DFT results

r2SCAN ΔSCF on r2SCAN+rVV10 geometries run on bare AlN (10-10) substrate, In atom (in CH3In; bonded to C, and to 2 N of the surface) of reacted InMe3 (split into CH3In (on N) and 2 × CH3 (on Al)), adsorbate coverage of 1.08 per nm² (remark: its lab check passed, but had no case like this; its calibration, in a metal, may not carry over; other products may be lower) finished: In 3d5/2 binding energy (referenced to the vacuum level of the adsorbate-free surface, calibrated to one measured line) = 450.26 eV
r2SCAN+rVV10 run on clean (110) surface of W, reaction AlMe2* → AlMe* + Me* (further dissociation; following AlMe3 → AlMe2* + Me*; the grafted Al is bonded to four W of the surface), in-plane supercell area 1.13 nm² finished: ΔE_ZPE for the forward barrier, measured from the beginning of the path = -0.01 eV, ΔE_ZPE of the reaction = 0.00 eV
r2SCAN with half a core hole run on non-crystalline InGaZnO₄, O atom (neighbours Ga at 1.81 Å (which has 4 O), In at 2.06 Å (6 O), In at 2.10 Å (5 O)), defect-free quenched configuration #8, spectral broadening 1 eV, measured ZnO peak used as the energy calibration standard (remark: such values missed their lab check; a learned potential made the glass) finished: oxygen K-edge XAS onset (0.25 Mb cross-section threshold) = 531.86 eV, O K-edge XAS centroid (528–548 eV) = 539.08 eV, location of the 1st of 3 maxima in the O K-edge absorption cross-section = 533.1 eV, O K-edge NEXAFS peak energy (2nd peak out of 3) = 536.0 eV, O K-edge photoabsorption peak location (no. 3 of 3) = 538.7 eV
PBEsol run on Al₀.₆₇Sc₀.₃₃N with 2.08% cation-site B doping in the layered-hexagonal (h-BN-type) phase, layers held planar, zero pressure, one Al₃₁Sc₁₆BN₄₈ SQS (remark: not checked against measurements) finished: lattice constant a = 3.412 Å, c-axis lattice parameter = 4.303 Å
PBEsol run on tetragonal CaNi₂As₂ in I4/mmm, r²SCAN geometry finished: average Fermi velocity = 5.54 ×10⁵ m/s
r2SCAN+rVV10 run on α-cristobalite SiO2(101) with 4.9 F per nm², etch step (*O)3SiF + CF4(g) → (*O)2SiF2 + *OCF3 (CF4 breaking the Si-O back bond), 1.63 nm² cell (remark: not checked against measurements) finished: E_ads of the reactant (negative if bound) = -0.24 eV, reaction energy from separated reactants to product = 0.38 eV
r2SCAN run on wurtzite zinc oxide, point defect Hᵢ, charge +1, C3v symmetry, atom: the defect's H, with 1 O as neighbours finished: on-site IFC along the stiffest principal axis (rest of the lattice fixed) = 47.8 eV/Å², self-force constant along the middle principal axis with the rest of the lattice frozen = 1.25 eV/Å², on-site IFC (softest axis, other atoms fixed) = 1.22 eV/Å², harmonic ZPE(H) − ZPE(D) = 83 meV
r2SCAN+rVV10//rev-vdW-DF2 run on CH₃C(CH₂)NH₂(a) → CH₃C(CH₂)NH(a) + H(a) on NiSi(111)-Ni/Si (remark: the same calculation in rev-vdW-DF2 missed its lab check) finished: activation energy from the adsorbed reactant = 1.28 eV, E_a,app (from the gas-phase reactant) = -1.40 eV
r2SCAN run on cubic indium oxide, V_In, In(C2) site, q = -3 (remark: a lower structure may have been missed; this charge state may not be the stable one) finished: vacancy–O distance (2 nearest O atoms) = 2.26 Å, vacancy–O distance (3rd to 4th nearest O atoms) = 2.48 Å, radial distance r of the 5th to 6th nearest O atoms from the vacancy centre = 2.56 Å
HSE06 (partly with r2SCAN force constants) + T-matrix and Boltzmann transport run on ZB indium arsenide, point defect Se_As, +1 charge state, 1 × 10²⁰ defects per cm³, excluding phonon scattering by free carriers (remark: the same calculation in r2SCAN missed its lab check on dopants that give free carriers; the defect's scattering is probably a little low) finished: LTC at 300 K with the defect modelled solely by changes in interatomic force constants = 23.6 W m-1 K-1
HSE06 on r2SCAN geometries run on amorphous 3:1:2 indium-gallium-zinc oxide, O atom (bonded to 2 In and 1 Ga at 1.81 to 2.08 Å), non-defective cell, melt-quench realization 4 (remark: such values missed their lab check; a learned potential made the glass) finished: ¹⁷O QCC (C_Q) = 4.59 MHz
r2SCAN run on interstitially incorporated Rh in amorphous W₂N, atom relaxed after insertion at the largest voids, unweighted mean over sites (remark: a learned potential made the glass) finished: Bader charge of Rh at its equilibrium site = -0.49 e, Bader volume of Rh at rest = 17.0 Å3, magnetic moment of Rh at its equilibrium site = 0.0 μ_B, equilibrium distance between Rh and the closest atom = 2.25 Å